DFT results

r2SCAN+rVV10 run on VB2 (10-11) [P6/mmm]/TaN (100) [Fm-3m] interface finished: work of interfacial separation = 2.71 J m⁻², minimum distance across the interface d_min = 2.25 angstrom, work function difference (film minus the substrate) = 1.64 eV